First-principles data

NbNi$_9$As$_2$ (P4/mmm) by r²SCAN => field gradient Vzz (Nb) 2.30 ×10²¹ V/m², field gradient's asymmetry (Nb) 0.00, quadrupole coupling size (Nb) 17.8 MHz, highest NQR line (Nb) 2.97 MHz, field gradient Vzz (As) 1.43 ×10²¹ V/m², field gradient's asymmetry (As) 0.00